{"formula": "tetragonal Mg3Cd2ZnTe6", "sg": "P-4m2", "case": "+1.5% uniaxial strain along [001]", "xc": "DFT-LDA", "theoretical lowest direct bandgap [eV]": 1.214}